DFT results

Pd13P2 (P-1) / r²SCAN / nearest neighbours (Pd–P) 2.21 Å / nearest neighbours (Pd–Pd) 2.73 Å
CaRuSi2 (P21/m) / r²SCAN / states at the Fermi level 0.37 per eV per atom